First-principles data

Task: estimate the MACE-MPA-0 (machine-learned potential) result for Sn2PbSrO6 (space group P4/mmm, tetragonal).
Answer: elastic stiffness c44 76.47 GPa, Poisson's ratio (Voigt–Reuss–Hill average) 0.256, longitudinal sound velocity vl (polycrystalline) 5.766 km/s, isotropic aggregate VS 3.300 km/s and elastic Debye temperature θD 454.1 K

Q: What does PBE+U give for Ga2Fe15Eu2C3 (space group R-3m, rhombohedral)?
A: The maximum local spin moment is 6.680 μ_B.